MgCd5Se6 in P3m1
functional: HSE06
calculated band gap E<sub>g</sub>: 1.75 eV